We ran r²SCAN on Ba2OI2 in Ibam and found that its net magnetic moment μ is 0.0 μ_B/atom. When CaLu2HfO6 in Pc is calculated with r²SCAN, the net magnetic moment μ is 0.0 μ_B/atom. When TlAgCd2S4 in I-4 is calculated with GGA-PBEsol, the net magnetic moment μ is 0.0 μ_B/atom. When VMoF6 in Fm-3m is calculated with r²SCAN+U, the net magnetic moment μ is 0.1 μ_B/atom. We ran r²SCAN on BaSrSnO4 in C2/m and found that its net magnetic moment μ is 0.0 μ_B/atom. We ran r²SCAN+D3 on GdSBr in P21/c and found that its net magnetic moment μ is 0.0 μ_B/atom. We ran r²SCAN+U on K2MoF6 in C2/m (remark: the magnetic order is undecided) and found that its net magnetic moment μ is 0.2 μ_B/atom. When YMgCu in P-62m is calculated with r²SCAN, the net magnetic moment μ is 0.0 μ_B/atom. When LiNiAsO4 in Cmcm is calculated with r²SCAN+U, the net magnetic moment μ is 0.0 μ_B/atom. We ran GGA-PBE on WOs2 in I4/mmm and found that its net magnetic moment μ is 0.0 μ_B/atom. When FeSbO4 in P-421m is calculated with r²SCAN, the net magnetic moment μ is 0.0 μ_B/atom. When Na4NiO4 in P42/nmc is calculated with r²SCAN, the net magnetic moment μ is 0.0 μ_B/atom. When NaMnCd3P3 in R3m is calculated with r²SCAN+rVV10, the net magnetic moment μ is 0.0 μ_B/atom. We ran GGA-PBEsol on Sc8Ru in P-62m and found that its net magnetic moment μ is 0.0 μ_B/atom. We ran r²SCAN on Ba2P7I in P21/m and found that its net magnetic moment μ is 0.0 μ_B/atom. We ran r²SCAN on YbAu in Cmcm and found that its net magnetic moment μ is 0.0 μ_B/atom. We ran r²SCAN+rVV10 on CsCrICl2 in Cmcm and found that its net magnetic moment μ is 0.0 μ_B/atom. We ran r²SCAN on Na2CoO3 in Cmcm and found that its net magnetic moment μ is 0.0 μ_B/atom. When CrAsO4 in Cmmm is calculated with r²SCAN+U, the net magnetic moment μ is 0.0 μ_B/atom. We ran r²SCAN+rVV10 on Y(OH)2Cl in P21/m and found that its net magnetic moment μ is 0.0 μ_B/atom. When BiCdO2I in Cmcm is calculated with HSE, the net magnetic moment μ is 0.0 μ_B/atom. When (C3H4N2)(C2N2S4) in P1 is calculated with r²SCAN+D3, the net magnetic moment μ is 0.0 μ_B/atom. When Y2V2O3Se2 in I4/mmm is calculated with r²SCAN, the net magnetic moment μ is 0.0 μ_B/atom. We ran r²SCAN+rVV10 on BaSm2Te4 in Pnma (remark: 4f moments left out) and found that its net magnetic moment μ is 0.0 μ_B/atom.